Calculated properties

- ZnCd2HgS4 in I-42m: PET-OMat-S (machine-learned potential) energy of formation -0.55 eV per atom
- Cr4Mo3 in C2/m: r2SCAN volume 13.3 Å³ per atom
- LaCoGe in P4/nmm, -2.25% equibiaxial strain in (001): PBEsol strain normal to the (001) plane 2.847 %
- Mg2Y3 in P4/mmm, at 4.5 GPa: r2SCAN density of states within about 0.2 eV of the Fermi level 1.192 states/eV per atom